Q: What does HSE give for Cu4Pd4Pt [I4/mmm]?
A: The DOS within ~0.4 eV of EF is 0.439 states/eV per atom.

Q: What does GGA-PBEsol give for Co substituting for W (6-fold site) in W2As3 [C2/m] (1 in 12)?
A: The substitutional energy is 0.34 eV.

Task: estimate the WC result for the (001) surface plane of In6YLa5 [Immm] (8.2 Å thin film) (remark: doubtful: it includes the strain energy of another functional's geometry).
Answer: surface energy σ 0.98 J m-2

Q: What does LDA give for substitutional Re on the Lu site (Re(Lu)) in monoclinic fergusonite NbLuO4 (1 in every 4 substituted)?
A: The net μ_spin per cell is 2 Bohr magnetons and the highest spin magnetic moment among all atomic sites is 1.610 Bohr magnetons.

Q: What does r²SCAN+D3(BJ) give for a freestanding sheet of GaInSe3 [P21/m] (3L)?
A: The electron band mass is 0.31 m_e.

Task: estimate the GGA-PBEsol result for UNiPt4 [F-43m] (remark: doubtful: the cell and its end members may not have kept one structure).
Answer: ΔH_mix relative to UPt5 (F-43m) and UNi5 (F-43m) 84.63 meV/atom

Q: What does PET-OMat-S (machine-learned potential) give for Ca6SeS5 [C2/m]?
A: The enthalpy of formation is -2.13 eV atom⁻¹.

Task: estimate the r²SCAN+rVV10 result for substitutional H on the O site (H(O)) (site 1 of 4) in Sn2Sr3O7 [Cmcm] (1 in every 28 substituted).
Answer: calculated largest eigenvalue gap in the neighborhood of the Fermi level 2.989 eV and calculated energy of the lowest unoccupied state relative to the highest occupied state 0.304 eV